Simulation summary

| Compound | Method | Remark | Optical constant n at 1550 nm |
|---|---|---|---|
| Si25Ge18Sb8Se49 glass | r2SCAN with HSE06's shift | a learned potential made the glass | 2.886 |
| Ge36Sb18Si15Se31 glass | r2SCAN with HSE06's shift | a learned potential made the glass | 4.023 |
| Sb5S73Te22 glass | r2SCAN with HSE06's shift | a learned potential made the glass | 2.907 |
| amorphous As34Ge30Te36 | r2SCAN with HSE06's shift | a learned potential made the glass | 4.390 |